First-principles data

Task: estimate the HSE06 on r2SCAN geometries result for an O atom (of a hydroxyl; neighbours Ga at 1.93 Å (which has 4 O), In at 2.35 Å (6 O); H at 0.975 Å; 0.97 Å from the defect) at interstitial H (charge +1; as a hydroxyl; nearest metals Ga at 2.4 Å, In at 2.6 Å, In at 2.8 Å, Zn at 2.9 Å and Ga at 3.1 Å) in a-InGaZnO4 obtained at a quenching rate of 270 K ps⁻¹ (remark: such values missed their lab check; a learned potential made the glass).
Answer: ¹⁷O C_Q -6.10 MHz and quadrupolar asymmetry parameter η_Q 0.52